Calculated properties

Calculations on h-zirconium ruthenium phosphide with DFT (PBE) yield a formation enthalpy of -1.13 eV per atom.
With DFT (PBEsol), we obtain for ordered W0.5Mo0.5N (space group P63/mmc) a formation enthalpy of -0.57 eV per atom.
In the lab, Ge3N4 (phase not stated) shows a formation enthalpy of -15.1 kcal/mol (298 K). With PBE+D2, we obtain for cubic spinel germanium(IV) nitride (remark: doubtful: it includes the strain energy of another functional's geometry) a formation enthalpy of -0.12 eV per atom.
With DFT-LDA, we obtain for a 2D sheet of S2 Se2 Sn1 Zr1 a formation enthalpy of -0.83 eV per atom.
Calculations on a 2D sheet of Ge1 Se1 Sn1 Te3 with DFT-LDA (remark: doubtful: it includes the strain energy of another functional's geometry) yield a formation enthalpy of 0.05 eV per atom.
Experimentally, TlSe (I4/mcm) has a formation enthalpy of -61.1 kJ/mol (tetragonal, 298 K). With PET-OMAD-S (machine-learned potential), we obtain for thallium monoselenide (space group I4/mcm) a formation enthalpy of -0.25 eV per atom.
With rev-vdW-DF2, we obtain for a sheet of ZrTi2SnS8 (space group P2) (1 layer) a formation enthalpy of -1.16 eV per atom.
Calculations on F1 Li4 N1 (space group I41/a) with DFT (PBEsol) yield a formation enthalpy of -1.26 eV per atom.
With PBE+D3, we obtain for Cd1 Mg10 O12 Zn1 (space group P-1) (remark: doubtful: it includes the strain energy of another functional's geometry) a formation enthalpy of -2.42 eV per atom.
With DFT (r2SCAN), we obtain for silicon dicarbide (space group P-3m1) (remark: doubtful: it includes the strain energy of another functional's geometry) a formation enthalpy of 0.35 eV per atom.
With DFT (r2SCAN), we obtain for a 2D sheet of Hf3 S5 Se1 (remark: doubtful: it includes the strain energy of another functional's geometry) a formation enthalpy of -1.77 eV per atom.
With PBE+D3, we obtain for Heusler LuCu2In (space group Fm-3m) (remark: doubtful: it includes the strain energy of another functional's geometry) a formation enthalpy of -0.32 eV per atom.